Calculated properties

Sc₂NS [P6₃/mmc, #194] was studied in G0W0 from r²SCAN (remark: a lower bound), where its τ_h at 2 eV (G₀W₀) equals 32.9 fs and its hole IMFP at 2 eV (G0W0) equals 12.6 nm.